First-principles data

Q: What does HSE06 + SOC give for free carriers (electrons) in sphene (CaTiSiO5) (C2/c)?
A: The (PF/τ)_max (300 K) is 22 ×10¹⁰ W/(m K² s), the (PF/τ)_max (600 K) is 51 ×10¹⁰ W/(m K² s) and the (PF/τ)_max (900 K) is 65 ×10¹⁰ W/(m K² s).